Calculated properties

amorphous Si3N4 (4.3 NH2 and 4.3 NH per nm²) relative to amorphous SiO2 (4.1 OH per nm²), initial uptake of bis(tert-butylimido)bis(dimethylamido)molybdenum with no inhibitor, 10 Pa precursor partial pressure; transition-state theory on ωB97M-V//r2SCAN+rVV10 (no better than guessing on published processes) (remark: r2SCAN+rVV10 missed its lab check on sticking probabilities; first steps on ideal surfaces, not a film's selectivity; one patch of a glass that a learned potential made; the slab has a lower form; this approach missed its lab check on selectivity; uptake on SiO2 may be too high); lg of the rate of uptake on Si3N4 divided by the rate of uptake on SiO2, T = 150 °C -4.6; lg of the rate of uptake on Si3N4 divided by the rate of uptake on SiO2, T = 250 °C -5.4; lg of the rate of uptake on Si3N4 divided by the rate of uptake on SiO2, T = 350 °C -6.0